First-principles data

Calculations on the reaction Al* + 3 F* → Al vacancy + AlF3(g) at a top Al atom (originally bonded to 3 F and 3 O) on fluorinated α-Al2O3 (0001) surface with an F coverage of 10.2 nm⁻² (in a rebuilt form of the surface, 1.37 nm² cell) with r2SCAN+rVV10 (remark: not checked against measurements; the starting site has a lower form; the surface has many rebuilt forms, and lower ones may exist) yield a desorption energy of the etch product of 4.73 eV.
Calculations on the reaction Al(py)* + 3 F* → Al vacancy + AlF3(py)(g) (py = pyridine) at a top Al atom (originally bonded to 5 F) on five-coordinate site of α-AlF3(01-12) (1.92 nm² cell) with ωB97M-V//r2SCAN+rVV10 (remark: not checked against measurements) yield a desorption energy of the etch product of 5.76 eV.
Calculations on the reaction HfBr2* + 2 Cl* → Hf vacancy + HfCl2Br2(g) at a top Hf atom (originally bonded to 4 O and 3 Cl) on HfO2(-111) (monoclinic, chlorinated surface, 9.2 Cl/nm²) (1.31 nm² cell) with HSE06-D3(BJ)//r2SCAN+rVV10 (remark: not checked against measurements; includes the strain of a crowded layer; may include a rearrangement of the surface) yield a desorption energy of the etch product of 1.86 eV.
Calculations on the reaction In(Me2amd)* + 2 F* → In vacancy + InF2(Me2amd)(g) (Me2amd = N,N'-dimethylacetamidinate) at a top In atom (originally bonded to 3 O and 3 F) on fluorinated (111)-oriented slab of bixbyite In2O3 with 3.4 × 10¹⁴ fluorine atoms per cm² (1.78 nm² cell) with ωB97M-V//r2SCAN+rVV10 (remark: not checked against measurements; a state may be metastable) yield a desorption energy of the etch product of 5.91 eV.